First-principles data

formula & symmetry & system & functional & remark & result \\
\hline
3-atom In nanocluster on a single-layer 1T-PtSe2 nanosheet & - & most stable structure located, not reacted with the substrate & r2SCAN+rVV10 & this method missed its lab check & binding energy per atom against isolated adatoms (positive if bound) 0.08 eV; energy to detach one atom as an isolated adatom 0.22 eV; binding energy per atom against free atoms (positive if bound) 1.90 eV \\
CH2OH* on Cl-precovered Mo(110), 5.3 Cl nm⁻² & - & supercell area of 1.12 nm² & rev-vdW-DF2 & this method missed its lab check on clean surfaces; the layer rearranges into a higher form than its reference, and a lower one may exist & formation energy (against CH4(g), H2O(g) and H2(g)) 1.10 eV; change in adsorption energy from the clean surface (positive if weaker) 0.62 eV \\
polar orthorhombic (Pca21) HfO2 with La on 9.38% of the cation sites and V on 9.38% of the cation sites & - & zero stress, one Hf26La3V3O64 SQS supercell, best unconstrained minimum-energy path found for switching 32 f.u. & HSE06 on r2SCAN+rVV10 geometries & the polar phase is strongly distorted & calculated band gap (at the transition state) 3.35 eV \\
substitutional nitrogen (N_O) near the interface in an amorphous HfO2-on-In3GaZn2O8 stack, both layers amorphous & - & site with 1 Ga, 2 In and 1 Zn neighbors in amorphous In3GaZn2O8, 6.4 Å away from interface 1 & HSE06 & one site in one model; a metastable level; includes a wider rearrangement of the stack; this method missed its lab check & transition level above valence band of amorphous In3GaZn2O8 (+3/+2) 1.15 eV; transition level below conduction band of amorphous In3GaZn2O8 (+3/+2) 1.12 eV; transition level above valence band of amorphous HfO2 (+3/+2) 1.30 eV; transition level below conduction band of amorphous HfO2 (+3/+2) 4.25 eV \\
one scandium atom replacing a host atom 1.9 Å beneath the (0001) face of ferromagnetic cobalt & - & - & rev-vdW-DF2 & this method missed its lab check on pure metals & substitution energy (Sc taken from solid Sc, Co returned to ferromagnetic solid Co) 0.04 eV; segregation energy (from the like site 4.0 Å deep, negative if this site is favored) -0.06 eV \\
ordered Hf0.5Zr0.5O2 & Pc, #7 & W_Hf-Sr_Hf pair, polar orthorhombic phase, Hf and Zr in alternate (001) planes, charge -2, spin 1, about C1 symmetry, nucleus: O with 1 W at 2.07 Å, 1 Hf at 2.13 Å and 1 Zr at 2.15 Å, 2.07 Å from the atom with the most spin & DD-PBE0 on HSE06 geometries & the sign means little, as η is near 1 & quadrupole coupling eQVzz/h of ¹⁷O 2.66 MHz \\
2H-MoTe2 & P63/mmc, #194 & Mn_i & r2SCAN+rVV10 with HSE06 band edges & a lower state may be missing; a charge may not be stable; a further charge may be stable & highest stable charge 1 e; lowest stable charge 0.00 e \\
the gas-phase protolysis TaFI4 + HF → TaF2I3 + HI & - & - & PW6B95-D3(BJ)//ωB97X-D3(BJ) & the same calculation in ωB97M-V missed its lab check on activation energies & activation enthalpy at 298 K (from separated reactants, singlet path) 3.8 kJ/mol \\